Computed values

r2SCAN molecular dynamics gives the recoil ejection of AlF from the surface of F-modified Al(111) (21.8 F nm⁻² added to the bare surface) (kick along the outward normal to the group AlF as a whole with ligands that it shared with its neighbours, which has 3 Al-Al, 5 Al-F and 1 F-Al bonds to the surface and whose Al lies 1.01 Å below the highest atom, 0.83 nm² cell at 0 K, one trajectory after a recoil of 12.74 eV, the departing fragment being the kicked atoms with any ligands that hung on them, less any that have broken away) an out-of-plane kinetic energy of the departing fragment at 85.7 fs of 1.25 eV, an out-of-plane kinetic energy of the departing fragment at 111.96 fs of 0.71 eV, an out-of-plane kinetic energy of the departing fragment at 137.9 fs of 1.23 eV, an out-of-plane kinetic energy of the departing fragment at 163.4 fs of 0.73 eV and an out-of-plane kinetic energy of the departing fragment at 187.22 fs of 0.55 eV. r2SCAN molecular dynamics predicts that the recoil ejection of HfCl from the surface of hydroxylated monoclinic HfO2(001), with 7.6 bridging OH per nm², then modified (OH replaced by Cl: 5.7 per nm²) (kick along the outward normal to the group HfCl as a whole with ligands that it shared with its neighbours, which has 4 Hf-O, 1 Hf-Cl and 1 Cl-Hf bonds to the surface and whose Hf lies 2.52 Å below the highest atom, 1.06 nm² cell at 0 K, one trajectory after a recoil of 13.77 eV, the departing fragment being the kicked atoms with any ligands that hung on them, less any that have broken away) (remark: may be off, as the trajectory didn't conserve energy well) has an out-of-plane kinetic energy of the departing fragment at 14.8 fs of 12.00 eV, an out-of-plane kinetic energy of the departing fragment at 31.3 fs of 8.86 eV, an out-of-plane kinetic energy of the departing fragment at 50.8 fs of 6.09 eV, an out-of-plane kinetic energy of the departing fragment at 74.8 fs of 3.77 eV, an out-of-plane kinetic energy of the departing fragment at 106.3 fs of 2.08 eV and an out-of-plane kinetic energy of the departing fragment at 152.8 fs of 0.60 eV. r2SCAN molecular dynamics predicts that the recoil ejection of GaF from the surface of reconstructed OH-terminated amorphous InGaZnO4 after addition of HF at 0.9 per nm² (kick along the outward normal to the group GaF as a whole, which has 4 Ga-O bonds to the surface and whose Ga lies 1.70 Å below the highest atom, 1.16 nm² cell at 0 K, one trajectory after a recoil of 13.96 eV, the departing fragment being the kicked atoms with any ligands that hung on them, less any that have broken away) (remark: a learned potential made the glass) has an out-of-plane kinetic energy of the departing fragment at 95.8 fs of 1.90 eV, an out-of-plane kinetic energy of the departing fragment at 122.51 fs of 1.68 eV, an out-of-plane kinetic energy of the departing fragment at 148.01 fs of 2.00 eV, an out-of-plane kinetic energy of the departing fragment at 170.51 fs of 2.09 eV and an out-of-plane kinetic energy of the departing fragment at 196.01 fs of 1.59 eV.